Computed values

Task: estimate the SOGGA result for CsTlO2 [#160].
Answer: electron effective mass 0.30 electron masses

Q: What does r²SCAN give for Cd2Hg2SSe3 [P3m1]?
A: The volume is 28.3 Å³ per atom.